Computed values

Formula  Symmetry  Case  Functional  Remark  Result
Th2Co3Ga  P63/mmc  -  r2SCAN  -  net magnetic moment 0.08 μB/atom
Hf2B2O7  P41212, No. 92  -  r2SCAN  -  formation energy -3.14 eV/atom
copper aluminum telluride  I-42d, No. 122  -  an optimally tuned hybrid (PBE-based)  -  tuned share of exact exchange at short range 25.6 %; spread of the Wannier function that it's tuned on 5.20 Å²
CaHf(BO3)2  R-3, No. 148  -  HSE06  -  net magnetic moment 0.00 μB/atom
Ga3IrO6  P21/m, No. 11  -  r2SCAN  -  volume 10.9 Å³/atom
GaTh2GeTe2  Immm, No. 71  -  r2SCAN  -  volume 27.5 Å³/atom
Ca4Ta2O9  P-3c1, No. 165  -  r2SCAN  -  depth of the self-trapped hole's level 2.28 eV; hole self-trapping energy 0.91 eV
Lu6Rh8O21  C2/c  -  r2SCAN  the magnetic order is undecided  net magnetic moment 0.03 μB/atom
Cs8Zn11GeS16  P1, No. 1  Na(Zn) center  r2SCAN, against HSE06's band edges  -  defect's acceptor level, above the valence-band top 1.22 eV; defect's deepest level, from the nearer band edge 1.22 eV
Sc4N3 (01-18)  R-3m, No. 166  -  r2SCAN  -  work function 2.50 eV
TaNbN2  P-6  (10-10) surface  r2SCAN  -  surface energy 3.14 J/m2
ZnRe3N6  P63/mcm, No. 193  -  PBEsol  -  net magnetic moment 0.00 μB/atom
caesium chromate  Pnma, No. 62  neutral Vac(O) center, O-rich chemical potentials  r2SCAN+U  -  formation energy 3.84 eV
TiW3  Cmcm  -  r2SCAN  -  net magnetic moment 0.00 μB/atom
VBO4  I-4, No. 82  -  DD-r2SCANH  -  excess of the least direct gap over the band gap by DD-r2SCANH 0.00 eV
BeAl2SiN4  I-4, No. 82  -  r2SCAN  -  volume 9.4 Å³/atom
Ir3Pt19Cu2Si12  P-42m, No. 111  -  r2SCAN  -  formation energy -0.71 eV/atom
Ac3MnSi5  P-62m  -  r2SCAN  -  formation energy -0.61 eV/atom
TlLa11Nb4O28  P1, No. 1  -  HSE06  -  formation energy -3.24 eV/atom
Hf3Ti2Ta7Au3  Cmmm, No. 65  -  PBEsol  -  density 15.35 g/cm³; energy above competing phases 72 meV/atom; states at Fermi level 1.14 per eV per atom
Rb2Cd2AsI3  P-4m2, No. 115  -  r2SCAN+rVV10  -  formation energy -1.02 eV/atom
Co3Ir5  Amm2, No. 38  -  r2SCAN  -  formation energy 0.04 eV/atom
BiCuCl4 (100)  P4122, No. 91  -  r2SCAN  -  surface energy 0.17 J/m2
PtSnTe  Pbca  -  r2SCAN+rVV10  -  volume 23.5 Å³/atom